First-principles data

Within r2SCAN, YAl3O6 [#146] (uniaxial strain ∥ [0001]: +2.25%) is found to have a minimum optical phonon frequency ω_min at the Γ point (imaginary modes negative) of 168.7 cm⁻¹, an average ε_∞ of 3.470, a static refractive index n(0) averaged over directions of 1.863 and an optical birefringence (extraordinary minus ordinary) of -0.027.
Within r2SCAN, MgRh2O6 [#162] is found to have a minimum optical phonon frequency ω_min at the Γ point (imaginary modes negative) of 191.2 cm⁻¹.
TaW4N5 [#38] was studied in MACE-MPA-0 (machine-learned potential), where its minimum optical phonon frequency ω_min at the Γ point (imaginary modes negative) equals 112.9 cm⁻¹.
Within r2SCAN, Al6As5Sb [#156] is found to have a minimum optical phonon frequency ω_min at the Γ point (imaginary modes negative) of 43.04 cm⁻¹, an average κ_L at 300 K of 48.99 W/m·K, a 300 K lattice thermal conductivity (LTC) transverse to the c axis of 58.61 W/m·K and an orientation-averaged phonon thermal conductivity at 300 K for isotopically pure material of 49.43 W/m·K.
scandium vanadate (ScVO4) [#13] (at 6 GPa) was studied in PBEsol, where its minimum optical phonon frequency ω_min at the Γ point (imaginary modes negative) equals 151.4 cm⁻¹, its average ε_∞ equals 6.812 and its static refractive index n(0) averaged over directions equals 2.610.
Within r2SCAN, Al3Ga2Sb2As3 [#8] (-0.5% isotropic strain within the (001) plane) is found to have a minimum optical phonon frequency ω_min at the Γ point (imaginary modes negative) of 56.32 cm⁻¹.
ScZrTi2P2 [I4mm] was studied in PBEsol, where its minimum optical phonon frequency ω_min at the Γ point (imaginary modes negative) equals 167.7 cm⁻¹, its basal-plane ρ_e-ph at 300 K equals 24.07 μΩ·cm, its phonon-limited electrical resistivity ρ_c at 300 K equals 57.15 μΩ·cm, its total EPC strength λ equals 0.354 and its mean free path l_e of conduction electrons at 300 K equals 5.071 nm.
RePd8 [I4/mmm] was studied in r2SCAN, where its minimum optical phonon frequency ω_min at the Γ point (imaginary modes negative) equals 99.83 cm⁻¹.
Within PBEsol, ScNbMoGa [P4mm] is found to have a minimum optical phonon frequency ω_min at the Γ point (imaginary modes negative) of 128.1 cm⁻¹.
copper gallium sulfide (CuGaS2) [#115] (using the CuGaSe2 cell parameters) was studied in PET-OMAD-S+D3(BJ) (machine-learned potential), where its minimum optical phonon frequency ω_min at the Γ point (imaginary modes negative) equals 85.04 cm⁻¹.
B2PAs [P-4m2] (+1.5% biaxial strain in the (100) plane) was studied in PET-OMat-S (machine-learned potential), where its minimum optical phonon frequency ω_min at the Γ point (imaginary modes negative) equals 252.2 cm⁻¹.
Within PBEsol, lithium thioantimonate (Li3SbS4) [#215] (+0.5% isotropic strain within the (001) plane) is found to have a minimum optical phonon frequency ω_min at the Γ point (imaginary modes negative) of 113.3 cm⁻¹.